Task: estimate the transition-state theory on HSE06-D3(BJ)//r2SCAN+rVV10 result for H2 adsorbed on Cu2O(100) with 5.6 bridging OH per nm² (a model of copper's native oxide), carrying the product of O-H* + Ru(PhEt)(Et-chd) → O-Ru(PhEt)(Et-chd·H)* (1.43 nm² cell, gas at 10 Pa) (remark: not checked against measurements).
Answer: log10 of the equilibrium fractional coverage of the molecular (non-dissociated) precursor state at 250 °C, ignoring its reactions -6.8

Q: What does r2SCAN+rVV10 give for a supported Bi_5 cluster on a single layer of MoS2 (unreacted with the surface) (remark: this method missed its lab check; the program warned about an electronic state)?
A: The energy of the heaped or upright form less the flat-lying form is -0.92 eV.